formula  space group  system  functional  remark  ¹¹B quadrupolar coupling constant C_Q [MHz]
h-BN  P63/mmc  O on N's site next to O on N's site, at the measured lattice, charge -1, spin 1/2, about C1 symmetry, nucleus: B with 1 O at 1.41 Å, 1 N at 1.58 Å and 1 B at 1.63 Å, with the most spin  PBEsol on HSE06 geometries  the sign means little, as η is near 1  2.33